Formula; System; Functional; Remark; Result
P-doped 2H-WS2 (P63/mmc, 6.25% of S sites substituted, 2.3×10²¹ cm⁻³); bulk layered structure, periodically repeated neutral impurities, r2SCAN+rVV10 lattice of the pure host, spin-orbit coupling not included; HSE06 on r2SCAN+rVV10 geometries; not checked against measurements; "VBM energy of the doped crystal relative to the pristine VBM, after alignment at the host cores 0.379 eV; spectral weight retained by the valence band edge 87 %; phosphorus character of the valence band edge 11 %; change in CBM energy due to doping, with the host atom cores as reference 0.075 eV; band-unfolding weight of the CBM state 96 %; phosphorus character of the conduction band edge 0.8 %"
4H-SiC (P63mc) with B on 2.08% of the Si sites (1.0×10²¹ cm⁻³); periodic array of neutral dopants, site beside 4 C (hexagonal), at the undoped r2SCAN lattice, site symmetry 3m, no spin-orbit coupling; DFT (r2SCAN); "not checked against measurements; another form is close in energy, and other methods may prefer it"; "VBM energy of the doped crystal relative to the pristine VBM, after alignment at the host cores 0.113 eV; spectral weight retained by the valence band edge 96 %; boron character of the valence band edge 1.1 %; change in CBM energy due to doping, with the host atom cores as reference 0.087 eV; band-unfolding weight of the CBM state 99 %; boron character of the conduction band edge 0.1 %"
InAs (F-43m) with 6.25% of the As atoms replaced by Te (1.1×10²¹ cm⁻³); ordered doping with neutral centers, lattice parameters constrained to undoped r2SCAN+rVV10 values, excluding spin-orbit coupling; HSE06 on r2SCAN geometries; not checked against measurements; "VBM energy of the doped crystal relative to the pristine VBM, after alignment at the host cores -0.103 eV; spectral weight retained by the valence band edge 99 %; tellurium character of the valence band edge 5.2 %; change in CBM energy due to doping, with the host atom cores as reference -0.069 eV; band-unfolding weight of the CBM state 99 %; tellurium character of the conduction band edge 2.0 %"
3C-SiC (F-43m) with Al on 6.25% of the Si sites (3.0×10²¹ cm⁻³); periodic array of neutral dopants, at the undoped r2SCAN lattice, no spin-orbit coupling; LAK on r2SCAN geometries; not checked against measurements; "VBM energy of the doped crystal relative to the pristine VBM, after alignment at the host cores 0.143 eV; spectral weight retained by the valence band edge 93 %; aluminum character of the valence band edge 3.2 %; change in CBM energy due to doping, with the host atom cores as reference 0.130 eV; band-unfolding weight of the CBM state 99 %; aluminum character of the conduction band edge 3.3 %"
InAs (F-43m) with S on 6.25% of the As sites (1.1×10²¹ cm⁻³); periodic array of neutral dopants, at the undoped r2SCAN+rVV10 lattice, no spin-orbit coupling; HSE06 on r2SCAN geometries; not checked against measurements; "VBM energy of the doped crystal relative to the pristine VBM, after alignment at the host cores -0.134 eV; spectral weight retained by the valence band edge 95 %; sulfur character of the valence band edge 2.2 %; change in CBM energy due to doping, with the host atom cores as reference -0.219 eV; band-unfolding weight of the CBM state 98 %; sulfur character of the conduction band edge 2.8 %"
4H-SiC (P63mc) doped with 7.6×10²⁰ cm⁻³ Sn (1.56% of the Si sublattice); neutral impurity under periodic boundary conditions, hexagonal-layer site surrounded by 4 C, site-symmetry group 3m, cell held at the undoped r2SCAN lattice, without spin-orbit coupling; LAK on r2SCAN geometries; "not checked against measurements; another form is close in energy, and other methods may prefer it"; "VBM energy of the doped crystal relative to the pristine VBM, after alignment at the host cores 0.014 eV; spectral weight retained by the valence band edge 96 %; tin character of the valence band edge 1.8 %; change in CBM energy due to doping, with the host atom cores as reference 0.002 eV; band-unfolding weight of the CBM state 97 %; tin character of the conduction band edge 1.5 %"
monoclinic β-Ga2O3 (C2/m) with 1.67% of the Ga atoms replaced by Si (6.3×10²⁰ cm⁻³); charge-neutral periodic doping, site bonded to 4 oxygen atoms, cell fixed to the undoped r2SCAN lattice, no spin-orbit interaction; DFT (r2SCAN); not checked against measurements; "VBM energy of the doped crystal relative to the pristine VBM, after alignment at the host cores -0.019 eV; spectral weight retained by the valence band edge 97 %; silicon character of the valence band edge 0.0 %; change in CBM energy due to doping, with the host atom cores as reference -0.026 eV; band-unfolding weight of the CBM state 100 %; silicon character of the conduction band edge 0.4 %"
crystalline InGaZnO4 (R3m) containing 7.7×10²⁰ cm⁻³ of substitutional Ta on 6.25% of the In positions; crystalline, Ga and Zn in distinct layers, ordered neutral dopants, lattice constants fixed at pristine r2SCAN values, SOC neglected; TASK on r2SCAN geometries; not checked against measurements; "VBM energy of the doped crystal relative to the pristine VBM, after alignment at the host cores 0.010 eV; spectral weight retained by the valence band edge 99 %; tantalum character of the valence band edge 0.0 %; change in CBM energy due to doping, with the host atom cores as reference -0.056 eV; band-unfolding weight of the CBM state 99 %; tantalum character of the conduction band edge 1.3 %"